DFT results

titanium molybdenum carbide (TiMo₂C₃) (P6̄m2), +3% biaxial strain in the (0001) plane; DFT-PBE; N(E) within ~0.4 eV of E_F: 0.461 states/eV per atom; strain energy: 33.93 meV/atom; ⟨σ_∥⟩ (tension positive): 17.03 GPa
yttrium scandium indium nitride (YSc₂InN₄) (I4/mmm); DFT-PBE (remark: doubtful); wavenumber of the lowest-lying optical phonon at the Brillouin zone centre (negative if imaginary): 92.28 cm^-1; average electronic part of the relative permittivity: 10.24; n_∞ (orientational average): 3.200
sodium manganese vanadium oxide (Na₂Mn₃VO₈) (R3̄m), at 8 GPa; DFT-PBEsol; net magnetic moment μ: 0.7 Bohr magnetons per atom
lead calcium zirconium oxide (PbCaZr₂O₆) (I4̄2m); MS2; theoretical band-gap energy: 3.4 eV
zirconium titanium molybdenum silicide (ZrTi₂MoSi₈) (C222), -3.6% uniaxial strain along [001], other dimensions held; DFT-PBE; average nearest-neighbor distance: 2.531 Å; d_min(Zr–first shell): 2.634 Å; longest center-to-vertex distance in the Zr coordination polyhedron: 2.858 Å
Fe2CoPd3Ni2 (Pmmm), -1.5% biaxial strain in the (100) plane; DFT (LDA) (remark: doubtful); N(E) within ~0.2 eV of E_F: 0.721 states/eV per atom
bismuth ruthenium iron oxide (Bi₂RuFeO₆) (R3); LDA (VWN); theoretical band-gap energy: 0.0 eV
SnSi3O8 (P3m1); MACE-MPA-0 (machine-learned potential); volume per atom: 20 Å3/atom
Sr2ZrPbO6 (Amm2); SevenNet-0+D3(BJ) (machine-learned potential) (remark: without LO-TO splitting); highest optical phonon frequency at Γ: 731 cm^-1
AlAs₅Ga₅P (P3m1), +1.5% uniaxial strain along [1-100]; DFT-PBE; directional harmonic mean hole mass ⟨1/m_h*⟩⁻¹: 0.086 m_e; strain energy: 1.664 meV/atom; tension-positive uniaxial stress: 1.627 GPa
cadmium tin selenide (Cd₂SnSe₃) (P3̄m1); DFT-PBE; c33: 83.96 GPa; c44: 27.12 GPa; Poisson's ratio (Voigt–Reuss–Hill average): 0.309; aggregate compressional wave velocity V_P: 3.725 km/s; polycrystalline transverse sound velocity: 1.959 km/s; θ_D^el: 223.2 K
Ti4Pt3NiGe4 (R3m), +3% biaxial strain in the (0001) plane, other dimensions held; DFT-r2SCAN; directional harmonic mean hole mass ⟨1/m_h*⟩⁻¹: 0.655 m_e; strain energy: 33.01 meV/atom; ⟨σ_∥⟩ (tension positive): 9.971 GPa
Ba2TiO4 (I4/mmm), on the lattice of Ba2HfO4; PET-MAD-S 1.6 (machine-learned potential); G_VRH: 48.79 GPa; Hill-averaged Young's modulus: 116.9 GPa; c11: 130.8 GPa; c12: 35.88 GPa; c13: 37.09 GPa; c33: 101.4 GPa
Ti2PtNiSi4 (Pm), -0.5% biaxial strain in the (001) plane; DFT (LDA); volume per atom: 14 Å3/atom
N₁₁Si₆Y₃ (P4bm), at 4.5 GPa; DFT-PBE; volume per atom: 12 Å3/atom
NaCoPbO4 (Cmcm); PBE+U; theoretical k-mesh bandgap (can be wider than the actual bandgap, values under 0.1 eV given as 0): 0.60 eV